Computed values

a-InGaZnO (In:Ga:Zn = 3:2:1), O atom (bonded to 1 In, 1 Ga and 2 Zn; to 1 Ga and 2 Zn without the defect; 3.84 Å from the defect) at interstitial H (charge +1; as a hydroxyl; nearest metals Ga at 2.4 Å, Zn at 2.4 Å, Zn at 2.6 Å, In at 2.6 Å and In at 2.7 Å) / r2SCAN (remark: not checked against measurements; a learned potential made the glass; without the cell's charged background, about 0.2 eV higher per unit of positive charge; with the core hole its sign may differ) / initial-state O 1s binding-energy shift (relative to its element's mean in the defect-free film): 0.28 eV / initial-state O 1s binding-energy shift (relative to the same atom without the defect): 0.26 eV
a-InGaZnO (In:Ga:Zn = 2:1:2), O atom (bonded to 3 In and 1 Zn; 3.72 Å from the defect) at an O vacancy holding one H (charge -1; as H on metal; the missing O was bonded to 2 In and 2 Zn; nearest metals In at 2.0 Å, Zn at 2.0 Å, In at 2.1 Å, Zn at 2.3 Å and Ga at 3.4 Å) / r2SCAN (remark: not checked against measurements; a learned potential made the glass; it may ionize in a larger cell; metals trap two of the electrons, and in HSE06 such forms are almost never as stable as charge +1; without the cell's charged background, about 0.2 eV higher per unit of positive charge; with the core hole its sign may differ) / initial-state O 1s binding-energy shift (relative to its element's mean in the defect-free film): -0.23 eV / initial-state O 1s binding-energy shift (relative to the same atom without the defect): -0.43 eV